DFT results

| crystal | theory | remark | result |
|---|---|---|---|
| silicon aluminum boron titanium oxide glass (Si0.54Al0.25B0.14Ti0.07O1.805) | r²SCAN with HSE06's shift | a learned potential made the glass | calculated E_g (Tauc) 4.626 eV; n (λ = 633 nm) 1.547 |
| Hf-Y-O glass (cation ratio Hf:Y = 85:15) | r²SCAN with HSE06's shift | a learned potential made the glass | calculated E_g (Tauc) 5.431 eV; n (λ = 633 nm) 2.080 |
| aluminum boron silicon oxide glass (Al0.59B0.36Si0.05O1.525) | r²SCAN with HSE06's shift | a learned potential made the glass | calculated E_g (Tauc) 6.562 eV; n (λ = 633 nm) 1.606 |
| Sb-Te glass (49 at.% Te, balance Sb) | r²SCAN with HSE06's shift | a learned potential made the glass; this method failed a lab check: Tauc gap, between like materials | calculated E_g (Tauc) 0.545 eV |
| tantalum zirconium hafnium oxide glass (Ta0.39Zr0.33Hf0.28O2.195) | r²SCAN with HSE06's shift | a learned potential made the glass | calculated E_g (Tauc) 4.889 eV; n (λ = 633 nm) 2.143 |
| aluminum titanium oxide glass (Al0.73Ti0.27O1.635) | r²SCAN with HSE06's shift | a learned potential made the glass | calculated E_g (Tauc) 4.361 eV; n (λ = 633 nm) 1.887 |
| Al-Hf-O glass (cation ratio Al:Hf = 80:20) | r²SCAN with HSE06's shift | a learned potential made the glass | calculated E_g (Tauc) 5.825 eV; n (λ = 633 nm) 1.770 |
| amorphous Al35Si27Hf23Zr15 oxide | r²SCAN with HSE06's shift | a learned potential made the glass | calculated E_g (Tauc) 5.707 eV; n (λ = 633 nm) 1.806 |
| Sb-Te-S-Ge glass (28 at.% Te, 16 at.% S and 6 at.% Ge, balance Sb) | r²SCAN with HSE06's shift | a learned potential made the glass; this method failed a lab check: Tauc gap, between like materials | calculated E_g (Tauc) 0.607 eV |
| amorphous Nb62Ti23Zr15 oxide | r²SCAN with HSE06's shift | a learned potential made the glass | calculated E_g (Tauc) 4.135 eV; n (λ = 633 nm) 2.225 |
| amorphous Hf48Zr31Ta11Al10 oxide | r²SCAN with HSE06's shift | a learned potential made the glass | calculated E_g (Tauc) 5.046 eV; n (λ = 633 nm) 2.090 |
| Se-Sb-Ge glass (34 at.% Sb and 17 at.% Ge, balance Se) | r²SCAN with HSE06's shift | a learned potential made the glass; this method failed a lab check: Tauc gap, between like materials | calculated E_g (Tauc) 0.850 eV |
| amorphous Hf61Ta33Nb6 oxide | r²SCAN with HSE06's shift | a learned potential made the glass | calculated E_g (Tauc) 4.624 eV; n (λ = 633 nm) 2.101 |
| amorphous Ge19Se44Te37 | r²SCAN with HSE06's shift | a learned potential made the glass; this method failed a lab check: Tauc gap, between like materials | calculated E_g (Tauc) 0.990 eV |
| amorphous Si65B29Y6 oxynitride with 38% N | r²SCAN with HSE06's shift | a learned potential made the glass | calculated E_g (Tauc) 5.244 eV; n (λ = 633 nm) 1.721 |
| amorphous Al59Si41 oxynitride with 27% N | r²SCAN with HSE06's shift | a learned potential made the glass | calculated E_g (Tauc) 5.334 eV; n (λ = 633 nm) 1.742 |
| aluminum silicon oxide glass (Al0.71Si0.29O1.645) | r²SCAN with HSE06's shift | a learned potential made the glass | calculated E_g (Tauc) 5.942 eV; n (λ = 633 nm) 1.619 |
| lanthanum zirconium aluminum oxide glass (La0.49Zr0.3Al0.21O1.65) | r²SCAN with HSE06's shift | a learned potential made the glass | calculated E_g (Tauc) 5.280 eV; n (λ = 633 nm) 2.031 |
| amorphous Hf58Al42 oxynitride with 50% N | r²SCAN with HSE06's shift | a learned potential made the glass | calculated E_g (Tauc) 3.615 eV; n (λ = 633 nm) 2.271 |
| amorphous Al51Y25Hf24 oxide | r²SCAN with HSE06's shift | a learned potential made the glass | calculated E_g (Tauc) 5.833 eV; n (λ = 633 nm) 1.872 |
| zirconium hafnium scandium oxide glass (Zr0.47Hf0.4Sc0.13O1.935) | r²SCAN with HSE06's shift | a learned potential made the glass | calculated E_g (Tauc) 5.236 eV; n (λ = 633 nm) 2.140 |
| HfAlYLaON glass (17 at.% Hf, 12.2 at.% Al, 5.9 at.% Y, 4.3 at.% La, 46 at.% O and 14.5 at.% N) | r²SCAN with HSE06's shift | a learned potential made the glass | calculated E_g (Tauc) 4.002 eV; n (λ = 633 nm) 2.100 |
| amorphous Ta87Ti7Ga6 oxide | r²SCAN with HSE06's shift | a learned potential made the glass | calculated E_g (Tauc) 4.635 eV; n (λ = 633 nm) 2.062 |
| silicon phosphorus oxide glass (Si0.7P0.3O2.15) | r²SCAN with HSE06's shift | a learned potential made the glass | calculated E_g (Tauc) 7.806 eV; n (λ = 633 nm) 1.502 |